Simulation summary

PET-OMat-S (machine-learned potential) predicts that orthorhombic HgZn4S3Se2 (Imm2) (remark: without LO-TO splitting) has a highest-frequency Γ mode without LO–TO splitting of 297 cm⁻¹. PET-MAD-S 1.6 (machine-learned potential) gives RaSiCl6 (R-3) an elastic modulus C44 of 12.42 GPa, a Poisson's ratio (Hill) of 0.270, a speed of sound (longitudinal, polycrystalline) of 3.071 km/s, a S-wave velocity of the polycrystalline material of 1.724 km/s and a Debye temperature (elastic) of 194.7 K. mBEEF predicts that monoclinic TiPt2S5Se (Cm) has a computed Eg^dir of 0.945 eV. HSE06 gives In3BP3As (P3m1) an electronic density of states near the Fermi level (within about 0.2 eV) of 0.026 states/eV per atom. LDA gives hexagonal V2SiAs2S2 (P-6m2) an electronic density of states near the Fermi level (within about 0.2 eV) of 0.585 states/eV per atom. BLYP gives LaKSeTe (R3m) an E_form of -1.77 eV atom⁻¹. PBEsol predicts that MnRuSi2 (P21) has an electronic density of states near the Fermi level (within about 0.2 eV) of 0.616 states/eV per atom, a spin polarization near EF of -37.77 % and a highest spin magnetic moment among all atomic sites of 0.843 Bohr magnetons. DD-r2SCANH predicts that MgSiO3 post-perovskite ((001)-plane biaxial strain: -3%) has a computed Eg^dir of 9.612 eV and a median energy of optical transitions of 18.31 eV. As measured, unstrained MgSiO3 (enstatite, Pbca) has a band gap of 8.8 eV (300 K, normal-incidence specular reflectance).